a 6-atom Ru cluster on bare CoSi2(111), ending in a Si-Co-Si trilayer, lowest heaped or upright form; r²SCAN+rVV10; minimum intra-cluster Ru-Ru bond length: 2.50 Å; closest contact with a surface Si atom: 2.31 Å; Bader charge transfer from the cluster to the support (positive when the cluster loses electrons): -2.33 e; net spin magnetization of the cluster by Hirshfeld partitioning: 4.8 μ_B; metal–support adhesion energy of the whole cluster, with the free cluster held in its adsorbed shape (positive if bound): 20.92 eV